Simulation summary

WNi13Pd2Al4 (P4/m) by r2SCAN (remark: the magnetic order is undecided) → largest atomic moment 0.24 μB, magnetisation 0.07 T, size of the spin polarisation at Fermi level 69 %, lead of parallel spins over the best other order 3 meV per magnetic atom
trigonal BaBi$_{2}$Te$_{2}$O$_{12}$ (P-3) by r2SCAN+rVV10 → formation energy -1.27 eV per atom
monoclinic HfZrI$_{8}$ (P2/c) by r2SCAN → theoretical band gap 2.09 eV
trigonal Pt$_{2}$Cu$_{3}$Bi$_{2}$Sb$_{4}$(0001) (P-3m1) by r2SCAN+D4 → surface energy 0.37 J/m²
orthorhombic ZrPtGe(100) (Pnma) by r2SCAN → surface energy 2.12 J/m²
triclinic CsIr(SO$_{4}$)$_{2}$ (P-1) by the study of doping limits (r2SCAN, against HSE06's band edges) → n-type doping limit below the conduction-band bottom 2.47 eV
Cu2NiO4 (C2/c) by r2SCAN+U+rVV10 → shear modulus 66 GPa, Young's modulus 174 GPa
LiCuNi2V2O8 (C2/m) by r2SCAN+rVV10 → density 4.78 g/cm³, energy above competing phases 26 meV/atom, cohesive energy 5.43 eV/atom
triclinic Co$_{16}$MoO$_{4}$(TeO$_{6}$)$_{4}$(TeO$_{3}$)$_{3}$ (P1) by r2SCAN+U+rVV10 → volume 12.2 Å³ per atom
cubic Cs$_{2}$HfTa$_{3}$O$_{9}$F$_{3}$ (P2$_{1}$3) by r2SCAN → bulk modulus 92 GPa
rhombohedral Ca$_{2}$Rh$_{3}$Si(0001) (R-3m) by r2SCAN → work function 2.56 eV
monoclinic Y$_{7}$Co$_{6}$Al$_{5}$ (C2/m) by r2SCAN → shear modulus 39 GPa, Young's modulus 102 GPa
cubic MgNiCuSn(110) (F-43m) by r2SCAN (remark: on (110), next to Cu, Mg and Ni) → energy of H2's fragments side by side in r2SCAN -0.49 eV
tetragonal Sr$_{3}$Cl$_{2}$F$_{4}$ (I4/mmm) by r2SCAN → volume 18.6 Å³ per atom
tetragonal Ba$_{2}$AcZr$_{3}$AsO$_{8}$ (P4/nmm) by r2SCAN → formation energy -3.32 eV per atom
trigonal LiNi$_{16}$Si$_{24}$Te$_{8}$(0001) (P-3m1), slab: large by RPBE (remark: relaxed again to a volume 8% larger than its try's) → adsorption energy of H by RPBE 0.79 eV
cubic LaAcCoAlO$_{6}$(110) (F-43m), non-spin-polarized by r2SCAN (remark: may be polar) → surface energy 3.46 J/m²
triclinic Lu$_{3}$TaO$_{7}$ (P-1) by HSE06 → theoretical band gap 5.09 eV
orthorhombic YNiGa$_{2}$ (Cmcm) by r2SCAN → density 6.96 g/cm³, energy above competing phases 14 meV/atom, cohesive energy 4.31 eV/atom, states at Fermi level 0.36 per eV per atom
cubic ScZr$_{3}$N$_{4}$ (Pm-3m) by the RPA on the rivals' mixture (on r2SCAN's orbitals) → energy above the rivals' mixture by the RPA 13 meV per atom
Ti2VN3 (Pnma), (010) surface by r2SCAN → work function 2.93 eV
orthorhombic K$_{2}$TiCl$_{4}$ (Pbam) by r2SCAN+U → formation energy -2.08 eV per atom
trigonal Ti$_{2}$Ga$_{3}$N (P-3m1) by r2SCAN+rVV10 → magnetic moment 0.00 μB per atom
α-germanium telluride (R3m) by rev-vdW-DF2 → density 6.03 g/cm³, energy above competing phases -52 meV/atom; vs observed: density 6.2 g/cm³ (approximate)
tetragonal Ba$_{12}$Zn$_{12}$ZrTiS$_{28}$ (I4/m) by DD-r2SCANH with spin-orbit coupling → excess of the least direct gap over the band gap by DD-r2SCANH 0.00 eV
ZnAu2SnS4 (I-4) by HSE06 → theoretical band gap 0.48 eV
tetragonal KLiAgSbS$_{4}$(001) (I-4) by r2SCAN+rVV10 → surface energy 0.43 J/m²
tetragonal K$_{2}$ReO$_{4}$ (I4/mmm) by r2SCAN → volume 14.6 Å³ per atom
Cu2MgHfTe4 (P-42m) by r2SCAN+rVV10 → formation energy -0.59 eV per atom
tetragonal ZnGa$_{2}$GeAs$_{4}$ (I-42m) by HSE06 → magnetic moment 0.00 μB per atom
rhombohedral AsS$_{3}$ (R32) by G0W0 with spin-orbit coupling → theoretical band gap 3.73 eV
monoclinic K$_{3}$Sr$_{16}$Sm$_{5}$SbAsS$_{22}$ (Cm), $\mathrm{V_{S}}^{×}$ defect by r2SCAN+rVV10 (remark: 4f moments left out) → change of the net moment by a vacancy 0.95 μB